First-principles data

a shorted capacitor of wurtzite Al0.67Sc0.33N (0001) between Mo(110) electrodes, 8 cation planes thick, ordered alloy with zigzag chains of the rarer cation, bcc Mo strained to fit the film, abrupt single-domain model, with Sc in place of all the outermost cations at its top interface, polarized away from the top interface, at the interface that the polarization points toward by r2SCAN+rVV10 (remark: not checked against measurements) => areal density of Al(film)–Mo(electrode) contacts 19.3 per nm², smallest interatomic separation between film-side Al and electrode-side Mo 2.75 angstrom, average Al(film)–Mo(electrode) contact distance 3.01 angstrom, areal density of Sc(film)–Mo(electrode) contacts 15.7 per nm², smallest interatomic separation between film-side Sc and electrode-side Mo 2.77 angstrom, average Sc(film)–Mo(electrode) contact distance 3.42 angstrom